{"formula": "α-quartz SiO2", "sg": "P3221", "case": "complex formed by an oxygen vacancy and hafnium replacing silicon (V_O–Hf_Si), net spin 0 μB at charge +2 and 1 μB at charge +1, in a metastable form at charge +1", "xc": "DFT-HSE06", "remark": "it has rearranged away from the named sites; one charge is never the lowest (negative U); an unsure charge correction", "(+2/+1) charge transition level above the VBM [eV]": 4.62, "(+2/+1) charge transition level below the CBM [eV]": 3.21}
{"formula": "4H-SiC", "sg": "P63mc", "case": "P on C's site next to a vacancy of C, 4H polytype, charge +1, on the C site with 4 Si at 1.89 Å and the C site with 4 Si at 1.88 to 1.90 Å, atom: P with 4 Si at 2.15 to 2.25 Å, part of the defect", "xc": "DFT-r2SCAN", "P Bader charge q (ground state) [e]": -1.93}
{"formula": "monoclinic HfO2", "sg": "P21/c", "case": "Au on Hf's site, net spin 1 μB at charge 0 and 0 μB at charge -1", "xc": "HISS", "remark": "one charge is never the lowest (negative U); the host also self-traps holes; such values missed their lab check", "E_em for hole capture at q = -1 (vertical, if radiative) [eV]": 0.26, "vertical hole photoionization energy of the defect in charge state 0 [eV]": 3.23}
{"formula": "the gas-phase dissociative ionization e⁻ + SiH3(dmp) → SiH3 + dmp⁺ (rearranged) + 2 e⁻", "case": "dmp: 3-dimethylaminopropyl", "xc": "CCSD(T)//ωB97X-D3(BJ)", "remark": "not checked against measurements", "thermochemical threshold at 0 K [eV]": 8.58}
{"formula": "β-Si3N4(0001) with 6.0 F and 6.0 NH per nm²", "case": "etch step (*N)SiF3 + *Si-F → *N-*Si + SiF4(g), where the two that stay were already bonded before the step (SiF4 leaving, with a neighbour's F; once the site has reacted with 2 HF), 1.50 nm² cell", "xc": "ωB97M-V//r2SCAN+rVV10 with a CCSD(T) cluster correction", "remark": "not checked against measurements; the product is barely a minimum", "reaction energy excluding product desorption [eV]": 2.74}
{"formula": "HfZrO4", "sg": "Cmmm", "case": "interstitial H", "xc": "r2SCAN with HSE06 band edges", "remark": "a lower state may be missing; the carriers may be the host's own; a further charge may be stable", "most positive thermodynamically stable charge state [e]": 1, "lowest stable charge state [e]": -1}
{"formula": "interstitial H in amorphous In-Zn oxide (In:Zn = 1:1)", "case": "mean over sites", "xc": "HSE06 + transition-state theory with r2SCAN prefactors", "remark": "a learned potential made the glass; not checked against measurements; in r2SCAN it would probably ionise first at some sites; a larger cell would probably lower r2SCAN's barrier at some sites", "log₁₀ Γ (Γ in s⁻¹), minimum-barrier H hop between metal sites, charge -1, T = 100 °C": 2.3, "log₁₀ Γ (Γ in s⁻¹), minimum-barrier H hop between metal sites, charge -1, T = 250 °C": 5.4, "log₁₀ Γ (Γ in s⁻¹), minimum-barrier H hop between metal sites, charge -1, T = 400 °C": 7.0}
{"formula": "amorphous Al2O3 with 7.2 OH per 100 Å² of surface", "case": "reaction EtOH → OEt* + H* (by O-H scission; EtOH = ethanol), 1.11 nm² cell, gas at 10 Pa", "xc": "transition-state theory on rev-vdW-DF2//r2SCAN+rVV10", "remark": "this method missed its lab check on sticking probabilities; one patch of a glass that a learned potential made; the product can fall back, so it assumes a further step that takes 1 s; the product is barely a minimum; the slab has a lower form; with estimated vibrations", "log10 of the net turnover frequency in s⁻¹ at 150 °C, neglecting competing reactions": -7.4, "log10 of the net turnover frequency in s⁻¹ at 250 °C, neglecting competing reactions": -8.5, "log10 of the net turnover frequency in s⁻¹ at 350 °C, neglecting competing reactions": -9.3, "log10 of the net turnover frequency in s⁻¹ at 450 °C, neglecting competing reactions": -9.9}
{"formula": "free pair of neutral oxygen and mercury atoms", "case": "lowest electronic state found, relative to the separate atoms", "xc": "scalar-relativistic r2SCAN", "remark": "not checked against measurements", "interatomic potential energy U(r) at r = 1.1 Å [eV]": 40.77, "interatomic potential energy U(r) at r = 1.2 Å [eV]": 23.84, "interatomic potential energy U(r) at r = 1.3 Å [eV]": 13.39, "interatomic potential energy U(r) at r = 1.4 Å [eV]": 7.078, "interatomic potential energy U(r) at r = 1.5 Å [eV]": 3.374, "interatomic potential energy U(r) at r = 1.6 Å [eV]": 1.305}
{"formula": "As in place of one Rh atom 4.5 Å below the stepped Rh(211) surface", "xc": "rev-vdW-DF2", "remark": "this method missed its lab check on pure metals", "energy change on replacing one rhodium atom with arsenic drawn from gaseous AsH3 less 3/2 H2, the removed atom going to solid rhodium [eV]": -0.75}
{"formula": "free pair of neutral silicon and tellurium atoms", "case": "lowest electronic state found, relative to the separate atoms", "xc": "scalar-relativistic r2SCAN", "remark": "not checked against measurements", "interatomic potential energy U(r) at r = 1.2 Å [eV]": 55.62, "interatomic potential energy U(r) at r = 1.3 Å [eV]": 37.17, "interatomic potential energy U(r) at r = 1.4 Å [eV]": 23.99, "interatomic potential energy U(r) at r = 1.5 Å [eV]": 14.51, "interatomic potential energy U(r) at r = 1.6 Å [eV]": 7.751, "interatomic potential energy U(r) at r = 1.8 Å [eV]": -0.157}
{"formula": "an O vacancy in amorphous In-Zn oxide (In:Zn = 1:2)", "case": "mean over samples, Fermi level at the conduction band minimum, against ½O2", "xc": "DFT-r2SCAN", "remark": "a learned potential made the glass; not checked against measurements", "sum of the lowest formation energy and the long-range migration barrier, charge +2 [eV]": 2.67}
{"formula": "F_O in amorphous In-Ga-Zn-O (In:Ga:Zn = 1:3:6)", "case": "at an O site originally bonded to Ga at 1.87 Å, Zn at 1.97 Å, Zn at 2.05 Å, Zn at 2.05 Å, Fermi level at the conduction band minimum, against ½F2 and ½O2", "xc": "HSE06 (relaxed in HSE06)", "remark": "a learned potential made the glass; not checked against measurements; one site in one model; the ion has left its site, so it's more like an interstitial near a neutral vacancy; includes a lasting rearrangement of the glass", "E_form, charge state -1 [eV]": 0.80}
{"formula": "bare Ge(100) slab with p(2×2) dimer buckling", "case": "Si atom (in H8NSi3; bonded to 3 H and N; Si-N 1.75 Å) of reacted trisilylamine (split into H8NSi3 (on Ge) and H (on Ge)), coverage 0.78 per nm²", "xc": "PBEsol ΔSCF on r2SCAN+rVV10 geometries", "remark": "not checked against measurements; other products may be lower", "ΔBE(Si 2p3/2) vs. Si bonded to 3 H and N in SiH3(NSi2H6)(g) [eV]": -1.15}
{"formula": "Si(100)-(2×1), with one OH and one H on each dimer, and every OH on the same side of the row", "case": "reaction O-H* + SiH2Cl2 → O-SiH2Cl* + HCl (first ligand exchange), 1.18 nm² cell", "xc": "rev-vdW-DF2//r2SCAN+rVV10", "remark": "not checked against measurements", "binding energy of the reactant to the surface (negative if bound) [eV]": -0.49, "energy of reaction ΔE_r (reactants and products both separated) [eV]": -0.37, "energy change on going from infinitely separated reactants to surface-bound products, before any desorb [eV]": -0.62, "desorption energy E_des of the gaseous product [eV]": 0.25}
{"formula": "amorphous indium gallium zinc oxide (In:Ga:Zn = 1:4:1 in atomic ratio) with interstitial hydrogen", "case": "174-atom sample no. 1", "xc": "HISS", "remark": "a learned potential made the glass; not checked against measurements", "depth of the (+1/-1) level below the conduction band edge with each charge state at its most stable site and only the hydride counted at -1 [eV]": 0.09, "energy of the conduction band minimum relative to the (+1/-1) transition level, between each charge state's most favourable site [eV]": 0.09}